| crystal | symmetry | system | theory | remark | result |
|---|---|---|---|---|---|
| Ba2S | P4/nmm, no. 129 | point defect N_i×, cell size N_atoms = 24 | r²SCAN+SOC | - | density of states within about 0.4 eV of the Fermi level 0.689 states/eV per atom |
| Sc2GaAl2N5 | R-3m | In substituting for Ga, 1 in 4 | HSE06 | - | theoretical widest gap near the Fermi level 2.465 eV; theoretical gap between filled and empty levels 2.465 eV |
| ordered RbCl0.2I0.8 | Immm, no. 71 | (001) face, 12.7 Å thin film | WC | - | electron affinity 1.13 eV |
| MgPb6S7 | C2/m, no. 12 | (100) face, 12.9 Å thin film | PBEsol | - | ionization potential 4.48 eV |
| Sb2SeS2 | - | sheet | LDA | - | ionization potential 5.39 eV |
| RbBaHgBi | F-43m, no. 216 | - | PBEsol | - | formation energy -0.59 eV/atom |
| ordered ZnS0.875Se0.125 | P-4m2, no. 115 | point defect In_Zn (site 3 of 4), doped with 6.25% indium | PBEsol | doubtful: the moment doesn't fit the electron count, so bands are partly filled on this k-mesh | net spin moment of the cell 0.748 μB; largest spin moment on one atom 0.168 μB |
| Cu5In | P-62m, no. 189 | - | MACE-MPA-0 (machine-learned potential) | - | volume 13.6 Å³/atom |
| Mn3Co | P63/mmc, no. 194 | (0001) face, 7.8 Å thin film | r2SCAN | - | surface energy 3.05 J/m2 |
| TiMo2TaSi4 | Pmm2, no. 25 | point defect Mo_Ti×, cell size N_atoms = 32 | MS-B86bl | - | density of states within about 0.4 eV of the Fermi level 0.491 states/eV per atom |
| IrNi2 | I4/mmm, no. 139 | point defect Pt_Ir, doped with 20% platinum | r2SCAN | - | density of states within about 0.4 eV of the Fermi level 1.120 states/eV per atom; spin polarisation near the Fermi level -45.33 % |
| ordered Ru2PdNiSi2.5Ge1.5 | Cm, no. 8 | - | HSE12 | - | density of states within about 0.4 eV of the Fermi level 0.167 states/eV per atom; energy of mixing from Ru2PdNiGe4 and Ru2PdNiSi4 in the Pm structure 14.40 meV/atom |
| Rb2WClBr5 | I4mm | - | rMS-RPBEl | doubtful: a missing or small moment may come from starting with too little spin, or none | density of states within about 0.4 eV of the Fermi level 0.834 states/eV per atom |
| BaSr2CaSe4 | P2/m | neutral Se vacancy (next to 2 Ba, 1 Ca and 3 Sr), 32-atom cell | r2SCAN | - | net spin moment of the cell 0.000 μB; largest spin moment on one atom 0.055 μB |
| PdAg5 | Cmmm, no. 65 | (100) face, 8.1 Å thin film | r²SCAN+SOC | - | density of states within about 0.2 eV of the Fermi level 0.259 states/eV per atom |
| Cs2UO2Cl4 | C2/m | neutral O vacancy, 36-atom cell, from the pure elements | r2SCAN | doubtful: it includes the strain energy of another functional's geometry | formation energy 4.02 eV |